Simulation summary

- La2PdPtGe2N2 [P-4m2]: PET-OMat-S (machine-learned potential) energy of mixing from LaPdGeN and LaPtGeN in the P4/nmm structure -4.152 meV/atom